DFT results

the Boltzmann equation for a metal (on r2SCAN's electron-phonon coupling, with PBEsol's spin-orbit correction) run on AlLuSi (#63) finished: electron MFP at room temperature (r²SCAN, incl. SOC correction if any) = 14.1 nm, r2SCAN electron-phonon resistivity at room temperature, SOC-corrected where applicable = 14.83 μΩ cm, line resistivity at 8 nm linewidth and 300 K (square cross-section, r2SCAN with any spin-orbit coupling correction) = 23.8 μΩ cm, Drude scattering time τ at room temperature = 16.4 fs, resistivity anisotropy ρ_max/ρ_min (r2SCAN, with any spin-orbit correction) = 2.47, phonon-limited resistivity at room temperature along the most conductive direction (r2SCAN, with any spin-orbit correction) = 10.77 μΩ cm
HSE run on GaLa₃Te₆ (#36) finished: calculated Eg (direct) = 1.67 eV
derived from AMSET without the carriers' screening of phonons (r2SCAN's bands fitted to HSE06's, with spin-orbit coupling), and from the phonons' Boltzmann equation (r2SCAN) run on GeInO₃ (#162) finished: maximum n-type thermoelectric figure of merit at 900 K (κL scaled from 300 K) = 0.0369
r²SCAN run on Co₅Fe₄ (#139) finished: modulus of rigidity (G) = 111 GPa, elastic modulus = 281 GPa
r2SCAN+U run on Cu₂NiO₃ (#59) finished: Λ50 (r2SCAN+U phonon BTE, 300 K) = 108.8 nm, four-phonon scattering fraction for heat-carrying modes at room temperature from the Boltzmann transport equation with r2SCAN+U = 6.5 %
r²SCAN run on NbRu₅ (#65) finished: formation enthalpy = -0.05 eV atom⁻¹
Meep, on r2SCAN+U with the gap of HSE06 run on Ni5ZrO4(BO3)2 (Pnma), gap: HSE06, wavelength: 248, period: 100, width: 30, height: 150 finished: wire-grid PER at 248 nm = 1.4 dB, WGP transmittance at 248 nm = 95 %
Boltzmann equation in PET-OMat, on a structure that the potential relaxed and DFT didn't run on Ni₄O₈Sr (#166), temperature: 300, grain: 50 (remark: without scattering by spins) finished: direction-averaged lattice thermal conductivity at room temperature from the phonon BTE with a machine-learning interatomic potential = 6.15 W m⁻¹ K⁻¹, MLIP-BTE lattice thermal conductivity κL in the best-conducting direction at room temperature = 7.32 W m⁻¹ K⁻¹, lattice thermal conductivity along the least conductive direction at room temperature (BTE, machine-learned potential) = 3.83 W m⁻¹ K⁻¹, max/min LTC anisotropy at room temperature (MLIP-BTE) = 1.91, isotropic average of κl at room temperature in the absence of isotopic disorder (MLFF-based Boltzmann transport calculation) = 6.25 W m⁻¹ K⁻¹, lattice thermal conductivity along the a axis at room temperature from the Boltzmann transport equation with a machine learning interatomic potential = 7.32 W m⁻¹ K⁻¹
r²SCAN run on Pt5Ge2 (C2/c) finished: r2SCAN plasma frequency = 3.36 eV, electrical resistivity of a square nanowire 8 nm wide at room temperature (r2SCAN) = 44.9 μΩ cm, phonon-limited resistivity at 77 K from the Ziman formula (r2SCAN) = 8.41 μΩ cm, Drude relaxation time at room temperature (r2SCAN) = 10.1 fs, temperature coefficient of resistivity (TCR) due to electron-phonon scattering at room temperature, calculated with r2SCAN = 0.349 % per K, resistivity anisotropy ρ_max/ρ_min (r2SCAN) = 1.80
r2SCAN+rVV10 run on NSbTb₂ (#129) finished: volume per atom = 22.6 Å3/atom
Boltzmann equation in the hybrid HSE06, with O's mass set to 78 run on chromium vanadate-III, temperature: 300, grain: 50, mass of: O, mass: 78.0 finished: phonon ⟨Γ/ω⟩ at room temperature (HSE06, BTE, modified mass for one element) = 0.72 %, off-diagonal share of the phonon thermal conductivity at room temperature in an HSE06 BTE calculation with the mass of one atomic species changed = 1.04 %, Γ_4ph/Γ_total of heat-carrying modes (300 K, BTE, HSE06, modified mass for one element) = 4.7 %, phonon mean free path at 50% cumulative lattice thermal conductivity at room temperature (BTE, HSE06, one element's mass changed) = 69.9 nm
r2SCAN, for the best-conducting or the mean polarisation run on Nb2Cr2C3 (C2/m) (remark: above a zero of ε1 at 0.46 eV that is too damped to count) finished: ħω_p of the lowest plasmon (most conductive polarisation or polarisation average) = 23.24 eV